Calculations on Ca2CdSb2 in Cmc21 with r²SCAN+rVV10 yield a B0 of 38 GPa.
With r²SCAN+rVV10, we obtain for BaHgSe2 in Pa-3, no. 205 a B0 of 24 GPa.